Simulation summary

formula & symmetry & system & functional & lattice parameter a [Å] & cell parameter along the c axis [Å] & average of the 6 shortest interatomic distances from the doping site [Å] & ΔV_atom/V_atom [%] \\
\hline
Sc2InAl3N6 & P-3m1 & point defect B_Al (site 2 of 2), sublattice concentration 1/12 & r²SCAN & 3.054 & 14.96 & 2.005 & 0.531 \\